First-principles data

Cr3Ir13 (Amm2)
functional: GGA-PBEsol
remark: doubtful
theoretical band gap: 0.00 eV